DFT results

At the HSE12s level, the (001) surface of TaNb4 (I4/m) (9.8 Å film) shows a calculated band gap of 0.00 eV.

At the DFT (r2SCAN) level, a Cr2Ti2CN3(11-20) slab (R-3m, no. 166) (slab thickness = 4.4 Å) shows a density of states within about 0.2 eV of the Fermi energy of 0.440 states/eV per atom, a spin polarization near E_F of 31.00 % and a maximum site-projected spin moment of 1.780 μB.

According to hybrid DFT (HSE06), a hydrogen dopant on an oxygen site (site 1 of 3) in SiO2 (Ama2, no. 40) (1 out of 32) has a substitutional energy of 7.03 eV.

At the DFT-PBEsol level, a neutral magnesium self-interstitial in Bi2Zr6Mg (P31m, no. 157) (27-atom supercell) shows a density of states within about 0.4 eV of the Fermi energy of 0.807 states/eV per atom.

At the EV93 level, Pr2NBi (P4/nmm, no. 129) shows a net magnetic moment μ of 1.00 μB/atom.

According to DD-r2SCANH, a neutral H interstitial in CsNaPbF6 (P312) (27-atom cell) (remark: doubtful) has a calculated largest energy gap near the Fermi level of 4.800 eV.

At the EAM (force field) level, a PtCo2Fe3(10-10) slab (P-3m1, no. 164) (slab thickness = 10.5 Å) shows a surface energy γ of 2.28 J/m².

According to DFT (r2SCAN), a neutral Ru interstitial in Y6RuSb2 (P-62m) (27-atom cell, from the pure elements) has an energy of formation of 0.37 eV.

According to PBEsol+DMFT, a manganese dopant on a tin site in SnFe3 (P63/mmc, no. 194) (1 out of 6) has a maximum long-time d-shell magnetic moment in the paramagnetic phase of 3.018 μB and a largest instantaneous d-electron local moment of 3.364 μB.

According to hybrid DFT (HSE06), a Zn3PtY3Si2(10-10) slab (P-62m, no. 189) (slab thickness = 11.7 Å) has a calculated band gap of 0.00 eV.

At the GAM level, a gallium dopant on a magnesium site in LaMgNO (Pca21, no. 29) (1 out of 8) (remark: doubtful: it includes the strain energy of another functional's geometry) shows a substitutional energy of 1.67 eV.

According to r2SCAN+SOC, a neutral calcium-on-aluminum antisite defect (site 2 of 4) in ordered Ba0.25Ca0.75Al2 (P3m1, no. 156) (36-atom supercell) has a density of states within about 0.4 eV of the Fermi energy of 0.459 states/eV per atom.

According to DFT-PBEsol, an AlIn2N2As(100) slab (Imm2, no. 44) (slab thickness = 7.3 Å) has a surface energy γ of 0.94 J/m².

At the hybrid DFT (HSE06) level, VNb2In4PO16 (Imm2, no. 44) shows a calculated band gap of 4.51 eV.

At the HSE12 level, an AgCl(11-20) slab (R3m, no. 160) (slab thickness = 8.4 Å) shows a calculated band gap of 3.43 eV. Experiment gives bulk AgCl (phase not stated) a band gap of 3.2 eV (50 K).

At the DFT-PBEsol level, a Cu2CoRu(110) slab (P4/mmm, no. 123) (slab thickness = 3.5 Å) shows a density of states within about 0.2 eV of the Fermi energy of 1.260 states/eV per atom, a spin polarization near E_F of 2.44 % and a maximum site-projected spin moment of 1.885 μB.